RuO4 adsorbed on hydroxylated α-quartz SiO2(0001) with 9.7 geminal OH groups per nm² (0.70 intact molecules per nm²) was studied in r²SCAN+rVV10, where its d_min(Ru_ads···O_surf), nonbonded equals 3.11 Å and its maximum change in Ru–O bond length upon adsorption equals 0.008 Å.

Within B2GP-PLYP-D3(BJ)//ωB97X-D3(BJ), MoH4⁻ formation by electron attachment to gas-phase MoH5 with loss of a neutral hydrogen atom (remark: not checked against measurements) is found to have a minimum energy thermochemically required for the reaction at 0 K of 0.90 eV.